Compound & Symmetry & System & Theory & Remark & Result \\
\hline
Ni4AuSn3 & P4/mmm, No. 123 & - & r2SCAN+rVV10 & - & calculated VBM–CBM gap 0.00 eV \\
CsKTeBr4I2 & I-4m2 & - & LDA & - & cell volume per atom 35.3 Å^3/atom \\
Mg5S4Te & I-4m2 & - & GGA-PBEsol & without LO-TO splitting & highest Γ-point phonon frequency 379 cm-1 \\
BaMg2H6 & P4/mmm, No. 123 & - & r²SCAN & doubtful & hole effective mass (harmonic mean over directions) 0.693 mₑ \\
ScAl4As5 & I-4, No. 82 & - & AM05 & doubtful & hole effective mass (harmonic mean over directions) 0.543 mₑ \\
Cu2CdSnSTe3 & Cm, No. 8 & at 1 GPa & GGA-PBEsol & without LO-TO splitting & highest Γ-point phonon frequency 296 cm-1 \\
Li2Ga2Se3Te & C2, No. 5 & - & GGA-PBEsol & - & electron effective mass 0.23 mₑ \\
TlInSeCl6 & I-4, No. 82 & - & PET-MAD-S 1.6 (machine-learned potential) & without LO-TO splitting & highest Γ-point phonon frequency 292 cm-1 \\
LaNi2Mg & R-3m, No. 166 & - & HSE06 & - & frequency of the lowest Γ-point optical mode (negative values denote imaginary frequencies) 88.01 cm-1 \\
CaCdCu4O6 & Pmm2, No. 25 & -3% biaxial strain in the (100) plane & r²SCAN & - & unit cell dimension a 4.111 Å; b-axis lattice constant 9.714 Å; unit cell dimension c 3.447 Å; ρ 6.063 g/cm³; distance from Cu to its farthest first-shell neighbor 2.057 Å; lattice strain perpendicular to the (100) planes 1.782 % \\
In3Ga2P2Sb3 & R3m, No. 160 & - & PET-OMAD-S (machine-learned potential) & - & frequency of the lowest Γ-point optical mode (negative values denote imaginary frequencies) 25.81 cm-1 \\
MoRu3 & Pm-3m, No. 221 & - & r²SCAN & - & ρ 11.83 g/cm³; mean distance to the closest neighbouring atom 2.706 Å; mean interatomic distance between molybdenum and its 12 nearest neighbouring atoms 2.706 Å \\
WNi4 & I4/m, No. 87 & -1% uniaxial strain along [100] & CHGNet 0.3.0 (machine-learned potential) & - & total energy per atom referenced to zero strain 0.368 meV/atom; uniaxial stress (+ tensile, − compressive) -1.097 GPa \\
NbNi2 & P6/mmm & on the lattice of MoNi2 & BEEF-vdW & - & density of states within about 0.2 eV of the Fermi energy 1.217 states/eV per atom; average vF 3.501 10⁵ m/s; maximum local spin moment 0.000 μB \\
BaCa2MgO & P4/mmm, No. 123 & on the lattice of BaSr2MgO & GGA-PBEsol & - & mean distance to the closest neighbouring atom 2.840 Å; mean distance between the calcium site and the 2 closest atoms 2.564 Å \\
Al5Sn & Cmmm, No. 65 & - & PET-OMAD-S (machine-learned potential) & - & incompressibility 68 GPa \\
ordered Mg0.5Cd0.5Sc & P4/mmm, No. 123 & - & LDA & - & density of states within about 0.2 eV of the Fermi energy 1.092 states/eV per atom; average vF 2.302 10⁵ m/s \\
Ga6ScAlO12 & R-3, No. 148 & - & WC & doubtful: it includes the strain energy of another functional's geometry & E_mix (ref. Ga3ScO6 and Ga3AlO6, both R-3) -5.153 meV/atom \\
HfCuAl & P4/nmm & on the lattice of HfCuSn & r²SCAN & - & mean distance to the closest neighbouring atom 2.683 Å; mean distance between the aluminum site and the 9 closest atoms 2.774 Å \\
ZnAsS3 & C2/m, No. 12 & - & r2SCAN+rVV10+SOC & - & cell volume per atom 20.8 Å^3/atom \\
Co2TaSi2 & I4/mmm & - & r²SCAN & - & intrinsic resistivity at 300 K 12.8 micro-ohm cm \\
RbKAuBi & Ama2, No. 40 & - & r2SCAN+D3(BJ)-ATM & - & frequency of the lowest Γ-point optical mode (negative values denote imaginary frequencies) 26.74 cm-1; one-third of the trace of the high-frequency dielectric tensor 7.670; zero-frequency electronic refractive index (directional average) 2.769 \\
Ca2CdPd2 & C2/m, No. 12 & - & r2SCAN+D3(BJ) & - & cell volume per atom 22.1 Å^3/atom \\
V3InC2 & P6_3/mmc, No. 194 & - & PET-MAD-S 1.6 (machine-learned potential) & - & formation energy from the elements -0.54 eV atom⁻¹ \\